First-principles data

When CdCuO6Pt2 [Cmmm, no. 65] is calculated with r²SCAN+rVV10, the maximum on-site magnetic moment is 0.56 μB, the saturation magnetic polarisation J_s is 0.00 T and the energetic preference for ferromagnetism over the lowest-lying alternative ordering is -7 meV per magnetic atom.